Computed values

With r²SCAN, we obtain for Ta3Ni5P4 (Pm) a formation energy per atom of -0.71 eV per atom.
With r²SCAN+rVV10, we obtain for BeP₂O₆ (beryllium metaphosphate) (Aea2) a formation energy per atom of -2.50 eV per atom.
With r²SCAN, we obtain for Tl₂MoO₂F₄ (Cm) a formation energy per atom of -2.27 eV per atom.
With HSE06+D3, we obtain for NaSbO₂ (sodium antimonite) (P2₁/m) a formation energy per atom of -1.51 eV per atom.
With PBE0, we obtain for LuGeF7 (P21/c) a formation energy per atom of -3.33 eV per atom.
Calculations on Li₆NBr₃ (Fm-3m) with r²SCAN+rVV10 yield a formation energy per atom of -1.18 eV per atom.
Calculations on Ta4C3 (Pm-3m) with r²SCAN yield a formation energy per atom of -0.54 eV per atom.
With r²SCAN, we obtain for PdTe (R3m) a formation energy per atom of -0.37 eV per atom. In the lab, PdTe (P63/mmc) shows a formation enthalpy of -39 kJ/mol (298 K).
With r²SCAN, we obtain for Sn₈P₇S (Fm-3m) a formation energy per atom of -0.04 eV per atom.
With r²SCAN+rVV10, we obtain for KBaSb (P6₃/mmc) a formation energy per atom of -1.03 eV per atom.
Calculations on Li2ScIn (Fm-3m) with GGA-PBEsol yield a formation energy per atom of -0.29 eV per atom.
With r²SCAN+D4, we obtain for PSCl (Ama2) a formation energy per atom of -0.46 eV per atom.
With r²SCAN, we obtain for PdCd2 (P4/mmm) a formation energy per atom of -0.33 eV per atom.
Calculations on Cd₂TlAsTe (P3m1) with r²SCANh yield a formation energy per atom of -0.35 eV per atom.
Calculations on Li₂TiVN₃ (R3m) with r²SCAN yield a formation energy per atom of -1.22 eV per atom.
With r²SCAN, we obtain for Ca₃N (P6₃/mcm) a formation energy per atom of -0.65 eV per atom.
Calculations on TlF (thallium fluoride) (Fm-3m) with rev-vdW-DF2 yield a formation energy per atom of -1.75 eV per atom. As measured, TlF (Fm-3m) has a formation enthalpy of -326 kJ/mol (NaCl type).
Calculations on YZnH (P4/nmm) with GGA-PBEsol yield a formation energy per atom of -0.35 eV per atom.
With r²SCAN, we obtain for KBeB3N4 (P1) a formation energy per atom of -1.24 eV per atom.
With r²SCAN, we obtain for LaTh₂ (P-3m1) a formation energy per atom of 0.03 eV per atom.
With r²SCAN, we obtain for ZnBeSe₂ (I-42d) a formation energy per atom of -0.88 eV per atom.
Calculations on Nb₄CoBe (C2) with r²SCAN yield a formation energy per atom of -0.10 eV per atom.
Calculations on Ca₃IrC₄ (C2/m) (non-spin-polarized) with r²SCAN yield a formation energy per atom of -0.29 eV per atom.
With r²SCAN, we obtain for ZrSnS₂ (P6₃/mmc) a formation energy per atom of -1.23 eV per atom.